GGA-PBEsol run on MgZnBiSbN4 [#7], under biaxial strain of +2% in the (001) plane finished: photon energy at which the absorption coefficient reaches 10 μm⁻¹ = 1.621 eV, reflectivity at 589 nm = 26.37 %, RI at 589 nm = 2.498, k at 589 nm = 1.155, RI at 193 nm = 2.039, k at 193 nm = 1.633
SCAN+rVV10 run on cubic PbZrO3 [Pm-3m] finished: photon energy at which the absorption coefficient reaches 10 μm⁻¹ = 3.506 eV, reflectivity at 589 nm = 20.96 %, RI at 589 nm = 2.689, k at 589 nm = 0.000, RI at 193 nm = 2.410, k at 193 nm = 2.113; vs lab value: PbZrO3 (Pbam): refractive index 2.2 (at 589 nm, greatest principal value)
DD-RSH-CAM run on high-pressure clinoenstatite (MgSiO3) [#15], +2% biaxial strain in (100), no Poisson relaxation finished: photon energy at which the absorption coefficient reaches 10 μm⁻¹ = 10.03 eV, reflectivity at 589 nm = 4.490 %, RI at 589 nm = 1.538, k at 589 nm = 0.000, RI at 193 nm = 1.615, k at 193 nm = 0.000; vs lab value: unstrained MgSiO3 (clinoenstatite): refractive index 1.66 (at 589 nm, single value)
r²SCAN+D3(BJ) run on GaAlTe3 [Cmc21] finished: photon energy at which the absorption coefficient reaches 10 μm⁻¹ = 2.182 eV, reflectivity at 589 nm = 35.30 %, RI at 589 nm = 3.887, k at 589 nm = 0.382, RI at 193 nm = 1.466, k at 193 nm = 2.537
GGA-PBEsol run on Y3O4At [#123] finished: photon energy at which the absorption coefficient reaches 10 μm⁻¹ = 3.368 eV, reflectivity at 589 nm = 19.35 %, RI at 589 nm = 2.571, k at 589 nm = 0.009, RI at 193 nm = 2.309, k at 193 nm = 1.689
SCAN0 run on CsMg3ZnPAs2 [Pmm2], -1% biaxial strain in the (010) plane finished: photon energy at which the absorption coefficient reaches 10 μm⁻¹ = 3.716 eV, reflectivity at 589 nm = 20.94 %, RI at 589 nm = 2.687, k at 589 nm = 0.000, RI at 193 nm = 2.003, k at 193 nm = 2.499
GGA-PBEsol run on LuTaS4 [#13] finished: photon energy at which the absorption coefficient reaches 10 μm⁻¹ = 1.498 eV, reflectivity at 589 nm = 40.48 %, RI at 589 nm = 3.901, k at 589 nm = 1.482, RI at 193 nm = 2.039, k at 193 nm = 2.114
r²SCAN run on SrCuSF [#129], uniaxial strain ∥ [001]: -2.4% finished: photon energy at which the absorption coefficient reaches 10 μm⁻¹ = 3.183 eV, reflectivity at 589 nm = 18.53 %, RI at 589 nm = 2.512, k at 589 nm = 0.015, RI at 193 nm = 1.985, k at 193 nm = 0.834
HSE run on InB2NAsP [#6] finished: photon energy at which the absorption coefficient reaches 10 μm⁻¹ = 3.055 eV, reflectivity at 589 nm = 26.39 %, RI at 589 nm = 3.111, k at 589 nm = 0.059, RI at 193 nm = 2.903, k at 193 nm = 2.478
HSE run on CaPbAl2O5 [#8] finished: photon energy at which the absorption coefficient reaches 10 μm⁻¹ = 3.806 eV, reflectivity at 589 nm = 14.18 %, RI at 589 nm = 2.208, k at 589 nm = 0.000, RI at 193 nm = 2.396, k at 193 nm = 0.982
GGA-PBEsol run on Sc2SSe2 [#109], P = 2 GPa finished: photon energy at which the absorption coefficient reaches 10 μm⁻¹ = 2.300 eV, reflectivity at 589 nm = 27.93 %, RI at 589 nm = 3.229, k at 589 nm = 0.188, RI at 193 nm = 1.347, k at 193 nm = 1.300
r²SCAN run on ScGeIO6 [P312] (remark: doubtful: the cell's symmetry or starting geometry may have kept it from a lower structure) finished: photon energy at which the absorption coefficient reaches 10 μm⁻¹ = 2.490 eV, k at 193 nm = 0.796